First-principles data

Compound; Symmetry; System; Theory; Work function [eV]
LaScGa2 (110) surface; No. 225; 5.0 Å film; DFT-r2SCAN; 2.92